DFT results

Crystal  Symmetry  Theory  Calculated band gap [eV]
KAlTe2  I4/mcm  GW (G0W0 from r2SCAN)  3.14